DFT results

α-cristobalite SiO2(101) surface with 4.9 single silanol groups per nm², Sb atom (in C4H12N2Sb; bonded to 2 N, and to O of the surface) of the adsorbed product of the step O-H* + Sb(NMe2)3 → O-Sb(NMe2)2* + HNMe2, adsorbed at an areal density of 0.61/nm²
functional: r²SCAN ΔSCF on r²SCAN+rVV10 geometries
remark: its lab check passed, but had no case like this; its calibration, in a metal, may not carry over; the product may have lower forms; less sure, as electrons probably drifted into a level that the hole pulls down
Sb 3d5/2 binding energy (referenced to the vacuum level of the adsorbate-free surface, calibrated to one measured line): 535.66 eV